crystal, system, method, remark, stable defect charge from VBM to CBM of amorphous InGaZnO4 [e]
oxygen vacancy with incorporated hydrogen near the interface between amorphous HfO2 and the amorphous InGaZnO4 beneath it, 2.0 Å into the amorphous InGaZnO4 from interface 2, DFT-HSE06, one site in one model; shallow levels aren't counted; the passivant doesn't stay bonded at the defect; includes a wider rearrangement of the stack; its depth differs with its charge, 3